1. AlSb₂S₄Cl in C2/m, No. 12, Mössbauer hyperfine parameters of 121Sb: r2SCAN+rVV10 mean IS (vs. InSb) -6.20 mm/s
2. Mn3VSb2(PO4)6 in R3, 121Sb Mössbauer spectrum: r2SCAN mean IS (vs. InSb) -7.02 mm/s
3. BaZnSb₂ in I4/mmm, No. 139, Mössbauer hyperfine parameters of 121Sb: r2SCAN+rVV10 mean IS (vs. InSb) -0.28 mm/s
4. Mn3Sb(PO4)4 in Cm, 121Sb Mössbauer spectrum: r2SCAN mean IS (vs. InSb) -1.46 mm/s
5. NbSb₃O₈ in Pc, No. 7, Mössbauer hyperfine parameters of 121Sb: r2SCAN mean IS (vs. InSb) -0.93 mm/s
6. InSn₂Sb₃ in I4/mmm, No. 139, Mössbauer hyperfine parameters of 121Sb: r2SCAN+rVV10 mean IS (vs. InSb) -1.28 mm/s
7. YPd3Sb2 in C2/m, 121Sb Mössbauer spectrum: r2SCAN mean IS (vs. InSb) 1.95 mm/s
8. MgPd15Sb4 in P4/mmm, 121Sb Mössbauer spectrum: r2SCAN mean IS (vs. InSb) 0.47 mm/s
9. Rb₄Ba₂SnSb₄ in Cc, No. 9, Mössbauer hyperfine parameters of 121Sb: r2SCAN+rVV10 mean IS (vs. InSb) 0.53 mm/s
10. LaGaSb₂ in C222₁, No. 20, Mössbauer hyperfine parameters of 121Sb: r2SCAN+rVV10 mean IS (vs. InSb) -0.20 mm/s
11. CaAu₈Sb₃ in P1, No. 1, Mössbauer hyperfine parameters of 121Sb: r2SCAN mean IS (vs. InSb) -4.10 mm/s
12. Ba₂SrSb₂ in P2₁/c, No. 14, Mössbauer hyperfine parameters of 121Sb: r2SCAN+rVV10 mean IS (vs. InSb) 1.13 mm/s